Calculated properties

Task: estimate the r²SCAN with half a core hole result for an O atom (neighbours Ga at 1.84 Å (which has 4 O), Zn at 1.94 Å (4 O), In at 2.08 Å (5 O); 3.29 Å from the defect) at an O vacancy (charge 0; the missing O was bonded to 1 In, 1 Ga and 1 Zn; nearest metals Zn at 1.6 Å, Ga at 1.8 Å, In at 2.5 Å, Zn at 2.6 Å and In at 3.1 Å) in InGaZnO4 in a low-density amorphous state at 5.24 g/cm³ (1 eV broadening, energies calibrated against the measured ZnO peak) (remark: such values missed their lab check; a learned potential made the glass).
Answer: onset of the O K-edge absorption (where the cross-section reaches 0.25 Mb) 532.08 eV, centroid of the O K-edge absorption (over 528 to 548 eV) 538.66 eV, peak energy of the O K-edge absorption (1st of 2 peaks) 536.6 eV and peak energy of the O K-edge absorption (2nd of 2 peaks) 541.8 eV